Simulation summary

Ziman's formula (on r2SCAN's electron-phonon coupling, with PBEsol's spin-orbit correction) gives hexagonal Ti₃WC₄ (P6₃/mmc) (spin-orbit: if heavy) a rise of the phonon-limited resistivity with temperature at 300 K of 0.494 % per K.
Ziman's formula (on r2SCAN's electron-phonon coupling, with PBEsol's spin-orbit correction) gives hexagonal MgHf₃B₈ (P6/mmm) (spin-orbit: if heavy) a rise of the phonon-limited resistivity with temperature at 300 K of 0.523 % per K.
Ziman's formula (on r2SCAN's electron-phonon coupling, with PBEsol's spin-orbit correction) predicts that rhombohedral Hf₂ZrB₄C (R-3m) (spin-orbit: if heavy) has a rise of the phonon-limited resistivity with temperature at 300 K of 0.510 % per K.
Ziman's formula (on r2SCAN's electron-phonon coupling, with PBEsol's spin-orbit correction) gives cubic PdPtBe₄ (F-43m) (spin-orbit: if heavy) a rise of the phonon-limited resistivity with temperature at 300 K of 0.405 % per K.